First-principles data

The C_{B}–O_{N} pair in boron nitride (F-43m) (charge -1, spin 1/2, about Cs symmetry, nucleus: B with 4 N at 1.55 to 1.61 Å, 2.6 Å from the atom with the most spin, mean of 2 alike) was studied in HSE06, where its e²qQ/h for ¹¹B equals 0.43 MHz, its asymmetry of the EFG tensor equals 0.68, its integrated spin magnetization in the atom's Voronoi volume equals 0.017 electrons, its atomic s spin population ρs (PAW sphere) equals 0.004 electrons and its spin-up minus spin-down p occupation in the atom's PAW sphere equals 0.011 electrons. A defect pair of B incorporated on the C sublattice and vanadium incorporated on the Si sublattice in 4H-silicon carbide (4H polytype, charge -1, spin 1/2, on the quasi-cubic site of C and the quasi-cubic site of Si, about Cs symmetry, nucleus: B with 3 Si at 1.92 to 1.93 Å and 1 V at 2.00 Å, part of the defect, 2.0 Å from the atom with the most spin) was studied in r2SCAN on HSE06 geometries (remark: a mean over unlike nuclei or directions; sensitive to the k-mesh), where its e²qQ/h for ¹¹B equals 0.17 MHz and its integrated spin magnetization in the atom's Voronoi volume equals -0.028 electrons.